Crystal; System; Functional; Remark; Initial-state Zn 1s binding energy relative to the average for zinc in the defect-free film [eV]; Defect-induced initial-state shift in the Zn 1s binding energy of the same atom [eV]
amorphous InGaZnO_x (In/Ga/Zn molar ratio 1/3/6); "Zn atom (bonded to 5 O; 2.40 Å from the defect) at interstitial H (charge +1; as a hydroxyl; nearest metals Zn at 2.2 Å, Zn at 2.4 Å, Zn at 2.4 Å, Ga at 2.6 Å and Zn at 2.8 Å)"; DFT-r2SCAN; "not checked against measurements; a learned potential made the glass; includes a lasting rearrangement of the glass; without the cell's charged background, about 0.2 eV higher per unit of positive charge; with the core hole its sign may differ"; -0.09; 0.27
a-In-Zn-O (cation ratio In:Zn = 1:1); "Zn atom (bonded to 4 O; to 5 O without the defect; 3.23 Å from the defect) at an O vacancy holding one H (charge +1; as H on metal; the missing O was bonded to 3 In and 1 Zn; nearest metals In at 2.0 Å, In at 2.3 Å, In at 2.5 Å, Zn at 2.6 Å and Zn at 2.6 Å)"; DFT-r2SCAN; "not checked against measurements; a learned potential made the glass; without the cell's charged background, about 0.2 eV higher per unit of positive charge; with the core hole its sign may differ"; 0.20; 0.11